Calculated properties

tetragonal La₂InGe₂ (space group P4/mbm)
functional: r²SCAN
mass density: 6.77 g cm⁻³
energy above the convex hull of competing phases: -42 meV/atom
DOS at EF: 0.49 per eV per atom